Computed values

amorphous H12Si108 (a-Si:H, 10 at.% H), reaction Si-H + H2 → Si-H + H2 of one molecule with one Si-H bond, at one 1.49 Å bond picked for a low transition state, with the attacked Si bonded to 2 H and 2 Si, and the leaving H to 1 Si, in the product | r²SCAN+rVV10 (remark: a learned potential made the glass) | Si–H distance (attacked atom to the molecule's attacking atom) 1.49 Å